{"formula": "N-doped (101̄3)[12̄10] symmetric tilt grain boundary in hcp Ru", "case": "at interstitial sites, 4.5 atoms nm⁻² of solute", "xc": "r2SCAN", "nearest-neighbour N–Ru spacing (minimum) [Å]": 1.91, "nitrogen solute charge by Bader partitioning [e]": -1.05, "increase in normal expansion over the pure, solute-free grain boundary [Å]": 0.22}